DFT results

At the PBEsol level, intermetallic TiV₃NiZn (I4/mmm) (remark: doubtful: the cell and its end members may not have kept one structure) shows an enthalpy of mixing ΔH_mix from the P4/mmm end members Ti₄NiZn and V₄NiZn of 49.02 meV per atom.